r²SCAN+rVV10 predicts that La6Ge2BiSe3 in C2/m has a n(La 5d) per atom summed over filled states of 2.0, a n(La 4f) per atom summed over filled states of 0.2, an occupied La 4f band centre relative to E_F of -1.82 eV, a n(Ge 4s) per atom summed over filled states of 1.4, an occupied Ge 4s band centre relative to E_F of -7.49 eV and a n(Ge 4p) per atom summed over filled states of 3.0.
DFT (r2SCAN) gives Ag2Zn4Al in R-3m a n(Ag 4d) per atom summed over filled states of 9.9, an occupied Ag 4d band centre relative to E_F of -5.29 eV, a n(Zn 3d) per atom summed over filled states of 10, an occupied Zn 3d band centre relative to E_F of -7.84 eV, a n(Al 3p) per atom summed over filled states of 2.7 and an occupied Al 3p band centre relative to E_F of -4.60 eV.
r²SCAN+rVV10 predicts that C17H13BrO2Se in P-1 has a n(C 2p) per atom summed over filled states of 2.8, a VBM-referenced center of mass of the occupied C 2p partial DOS of -4.89 eV, a n(H 1s) per atom summed over filled states of 0.7, a VBM-referenced center of mass of the occupied H 1s partial DOS of -5.78 eV, a n(O 2p) per atom summed over filled states of 4.5 and a VBM-referenced center of mass of the occupied O 2p partial DOS of -3.03 eV.
r²SCAN+U predicts that CsFe(SeO4)2 in P-3m1 has a n(Cs 5p) per atom summed over filled states of 6.0, a VBM-referenced center of mass of the occupied Cs 5p partial DOS of -5.13 eV, a n(Fe 3d) per atom summed over filled states of 5.6, a VBM-referenced center of mass of the occupied Fe 3d partial DOS of -5.81 eV, a n(Se 4p) per atom summed over filled states of 1.4 and a VBM-referenced center of mass of the occupied Se 4p partial DOS of -5.27 eV.
DFT (r2SCAN) predicts that La2Ni3GaSn4 in P-4m2 has a n(Sn 5p) per atom summed over filled states of 2.8 and an occupied Sn 5p band centre relative to E_F of -3.10 eV.
DFT (r2SCAN) predicts that InAl2Ge2 in P-3m1 has a n(Ge 4s) per atom summed over filled states of 1.3, an occupied Ge 4s band centre relative to E_F of -8.55 eV, a n(Ge 4p) per atom summed over filled states of 3.1 and an occupied Ge 4p band centre relative to E_F of -3.22 eV.
r²SCAN+rVV10 predicts that RbHfSe2F in P2_1/m has a n(F 2p) per atom summed over filled states of 5.6 and a VBM-referenced center of mass of the occupied F 2p partial DOS of -5.30 eV.
r²SCAN+U gives Rb3Pb2NiF9 in P-3m1 a n(Ni 3d) per atom summed over filled states of 8.1, a VBM-referenced center of mass of the occupied Ni 3d partial DOS of -2.19 eV, a n(F 2p) per atom summed over filled states of 5.7 and a VBM-referenced center of mass of the occupied F 2p partial DOS of -3.44 eV.
DFT (r2SCAN) predicts that Sr2Zn5Ge in Cmcm has a n(Zn 3d) per atom summed over filled states of 10, an occupied Zn 3d band centre relative to E_F of -7.35 eV, a n(Ge 4s) per atom summed over filled states of 1.8, an occupied Ge 4s band centre relative to E_F of -8.12 eV, a n(Ge 4p) per atom summed over filled states of 4.1 and an occupied Ge 4p band centre relative to E_F of -1.83 eV.
r²SCAN+rVV10 predicts that C10H9BrClNO2 in P2_1 has a n(N 2p) per atom summed over filled states of 3.9, a VBM-referenced center of mass of the occupied N 2p partial DOS of -4.96 eV, a n(Br 4p) per atom summed over filled states of 5.0, a VBM-referenced center of mass of the occupied Br 4p partial DOS of -1.86 eV, a n(Cl 3p) per atom summed over filled states of 5.2 and a VBM-referenced center of mass of the occupied Cl 3p partial DOS of -2.23 eV.
DFT (r2SCAN) gives Ca2PtCu3Sn4 in P-4m2 a n(Pt 5d) per atom summed over filled states of 9.2, an occupied Pt 5d band centre relative to E_F of -3.47 eV, a n(Cu 3d) per atom summed over filled states of 9.8, an occupied Cu 3d band centre relative to E_F of -3.35 eV, a n(Sn 5s) per atom summed over filled states of 1.6 and an occupied Sn 5s band centre relative to E_F of -7.61 eV.
DFT (r2SCAN) predicts that Sc2CoNi2 in Immm has a n(Sc 3d) per atom summed over filled states of 1.9, an occupied Sc 3d band centre relative to E_F of -2.18 eV, a n(Co 3d) per atom summed over filled states of 7.7, an occupied Co 3d band centre relative to E_F of -2.66 eV, a n(Ni 3d) per atom summed over filled states of 8.8 and an occupied Ni 3d band centre relative to E_F of -2.40 eV.